Computed values

## Al8Nb3Ti (#99)
r2SCAN meta-GGA results
shear modulus: 101 GPa
Young's modulus E: 242 GPa

## GaAlB2O6 (C2/c)
r2SCAN meta-GGA results
enthalpy of formation: -2.57 eV per atom